TaCuGaAl (space group #47) / HSE06 hybrid DFT / density of states within about 0.2 eV of the Fermi level: 0.180 states/eV per atom / mean Fermi velocity: 8.552 10⁵ m/s / shear modulus (Hill average): 93.16 GPa / Young's modulus (Hill average): 232.4 GPa / Poisson's ratio (Hill average): 0.248 / longitudinal speed of sound in a polycrystal: 5.373 km/s
Zr3Te (space group Pm-3m), on the lattice of Ti3Te / optB88-vdW / density of states within about 0.2 eV of the Fermi level: 1.081 states/eV per atom
SrMg2Si2 (space group #139) / vdW-DF / density of states within about 0.2 eV of the Fermi level: 0.279 states/eV per atom
BaSrZn (space group #123) / DFT-LDA / density of states within about 0.2 eV of the Fermi level: 0.876 states/eV per atom
TiNbMo2 (space group #6) / DFT-LDA / density of states within about 0.2 eV of the Fermi level: 1.001 states/eV per atom / mean Fermi velocity: 4.189 10⁵ m/s
ZrTe2 (space group R-3m), -2.4% uniaxial strain along [11-20] / vdW-DF3-opt2 / density of states within about 0.2 eV of the Fermi level: 0.330 states/eV per atom / mean Fermi velocity: 5.397 10⁵ m/s / energy relative to the unstrained cell: 3.476 meV/atom / uniaxial stress, positive in tension: -1.613 GPa
1T-vanadium diselenide, (0001) biaxial strain, ε = +0.8% / DFT-LDA / density of states within about 0.2 eV of the Fermi level: 0.825 states/eV per atom / mean Fermi velocity: 2.626 10⁵ m/s / spin polarisation near the Fermi level: 0.94 % / largest spin moment on one atom: 0.364 μB / energy relative to the unstrained cell: 1.034 meV/atom / mean in-plane stress, positive in tension: 1.313 GPa
Zn3C (space group #166) / BEEF-vdW / density of states within about 0.2 eV of the Fermi level: 0.300 states/eV per atom / mean Fermi velocity: 8.248 10⁵ m/s
Sb4AlNAs4 (space group #82), -1% uniaxial strain parallel to [110] / rSCAN / density of states within about 0.2 eV of the Fermi level: 0.078 states/eV per atom
ZrTaIr2 (space group #6) / DFT (PBEsol) / density of states within about 0.2 eV of the Fermi level: 0.620 states/eV per atom / mean Fermi velocity: 3.866 10⁵ m/s / shear modulus (Hill average): 68.61 GPa / Young's modulus (Hill average): 187.7 GPa / Drude plasma energy (mean over directions): 4.428 eV / resistivity times mean free path, ρλ (mean over directions): 11.91 10⁻¹⁶ Ω m²
ScAg2Sb (space group #123) / HSE06 hybrid DFT / density of states within about 0.2 eV of the Fermi level: 0.249 states/eV per atom / mean Fermi velocity: 5.968 10⁵ m/s
rock-salt indium(III) arsenide (space group #225), -4.5% uniaxial strain parallel to [110] / DFT (PBEsol) / density of states within about 0.2 eV of the Fermi level: 0.526 states/eV per atom / mean Fermi velocity: 8.380 10⁵ m/s / uniaxial stress, positive in tension: -3.113 GPa
TiAg5 (space group #189), cell parameters taken from ScAg5 / DFT (PBEsol) / density of states within about 0.2 eV of the Fermi level: 0.816 states/eV per atom / Drude plasma energy (mean over directions): 3.981 eV / Drude plasma energy (in the basal plane): 4.111 eV / Drude plasma energy (along c): 3.706 eV / resistivity times mean free path, ρλ (mean over directions): 11.36 10⁻¹⁶ Ω m² / resistivity times mean free path, ρλ (in the basal plane): 11.35 10⁻¹⁶ Ω m²
AgLiMgO2 (space group C2/m), on the lattice of KLiMgO2 / DFT (PBEsol) / density of states within about 0.2 eV of the Fermi level: 0.270 states/eV per atom
Ba2MnZn2As2O2 (space group #139), (001) biaxial strain, ε = +1% / DFT (PBEsol) / density of states within about 0.2 eV of the Fermi level: 0.286 states/eV per atom / spin polarisation near the Fermi level: -67.64 % / largest spin moment on one atom: 3.951 μB / energy relative to the unstrained cell: 0.347 meV/atom / mean in-plane stress, positive in tension: 0.735 GPa
BaInAlGe2 (space group #156) / MGGAC / density of states within about 0.2 eV of the Fermi level: 0.033 states/eV per atom